First-principles data

O-deficient t-ZrO2 (P42/nmc) with 3.12% of O sites vacant and uncompensated, clamped to the polar phase's (111) plane at +2% biaxial strain, in its own lowest orientation, Zr32O62 cell; r2SCAN+rVV10; mean bond distance of Zr to its bonded neighbours 2.150 Å; mean bond distance of O to its bonded neighbours 2.149 Å